When diffusion of the pair of substitutional Cu and a vacancy on Co sites along the Σ11 (113)[1-10] symmetric tilt grain boundary in fluorite CoSi2 is calculated with GGA-PBEsol (remark: not checked against measurements), the point-defect segregation energy from bulk CoSi2 (negative if exothermic) is -1.57 eV.